When CaZrTeO6 (No. 149) is calculated with PBEsol, the energy of formation is -2.37 eV per atom. When KRbSe (No. 216) is calculated with RPA@r2SCAN, the energy of formation is -1.28 eV per atom. We ran r2SCAN+D3(BJ)-ATM on SrCu2Zn (No. 166) and found that its energy of formation is -0.14 eV per atom. When VReSb4 (No. 8) is calculated with r²SCAN, the energy of formation is 0.12 eV per atom.